Simulation summary

We ran rev-vdW-DF2 on the band of the antisymmetric Si-O stretch of O bonded to two Si (one mode per cell) at the reacting site after the step O-H* + SiMe3(NMe2) → O-SiMe3* + HNMe2 on dried amorphous SiO$_{2}$ surface exposing strained silicon atoms and bearing 1.4 free OH groups per square nanometer (1.5 nm² cell) (remark: such values missed their lab check in r2SCAN+rVV10; one small patch, and a learned potential made the glass; the product may have lower forms) and found that its harmonic frequency ω is 1104 1/cm.
We ran DFT-PBEsol on the band of the symmetric C-H stretch of CH2 bonded to C and Si (mixed with the C-H stretch of CH2 bonded to two C; one mode per cell) at the reacting site after the step Si-H* + Si(nPr)(OMe)3 → Si-Si(nPr)(OMe)2* + MeOH on H/Si(100)-(2×1) at 1 ML coverage (one H on each dimerized Si) (1.2 nm² cell) (remark: the product may have lower forms) and found that its harmonic frequency ω is 2934 1/cm.